Simulation summary

compound  case  theory  remark  E$_B$(Hf 4f7/2) (adsorbate-free surface E$_{vac}$ = 0, calibrated to one experimental line) [eV]
fluorinated monoclinic HfO2(001), with 7.6 bridging F per nm²  surface Hf atom (bonded to 4 O and 2 F, and to O of the adsorbate; 1.0 Å below the adsorbate-free surface's top heavy atom) beside intact adsorbed acetic acid, coverage 0.95 per nm²  HSE06 ΔSCF on r2SCAN+rVV10 geometries  its lab check passed, but had no case like this; one of several forms of this termination; the surface is metastable, as it has a lower form; its calibration, in a metal, may not carry over; less sure for a transition metal in a compound  22.90